1. Sr3Cr2S6 [R-3c]: r²SCAN magnetic moment 0.00 μB/atom